DFT results

δ-HfN; PBEsol; lattice constant a: 4.502 Å; density: 14.02 g/cm³; mean distance to the nearest neighbour: 2.251 Å; shortest distance between two atoms: 2.251 Å; vs experiment: a = 4.525 Å (rock-salt), density 13.84 g/cm³ (cubic, theoretical)
GaInN$_2$ (space group P-4m2, tetragonal); PBEsol; lattice constant a: 3.336 Å; lattice constant c: 4.784 Å